First-principles data

compound	symmetry	system	functional	mean outward displacement of first-shell atoms from the defect site [angstrom]	displacement d_max of the most displaced host atom [angstrom]
intermetallic AuCu7Sn8	P-3m1, no. 164	neutral vacancy on the copper sublattice (site 4 of 4), 48-site supercell	r2SCAN	-0.069	0.088
As4 Ga8 P1 Sb3	R3m, no. 160	neutral vacancy on the antimony sublattice (site 2 of 3), 48-site supercell	r2SCAN	-0.394	0.634